Calculated properties

With r2SCAN+rVV10, we obtain for amorphous B76N24 at 2.393 g/cm³ (remark: a learned potential made the glass) a harmonic heat capacity (500 K) of 1.54 J/(g K) and a harmonic heat capacity (600 K) of 1.69 J/(g K).